Simulation summary

neutral complex [Sn(NH₃)(OH)₄(H₂O)] in water, distorted octahedral, singlet
functional: B3LYP-D4/C-PCM with no outer waters
d(Sn–NH3): 2.241 Å
minimum Sn–OH bond distance: 2.038 Å
longest Sn–OH bond length: 2.045 Å
r(Sn–O_water): 2.342 Å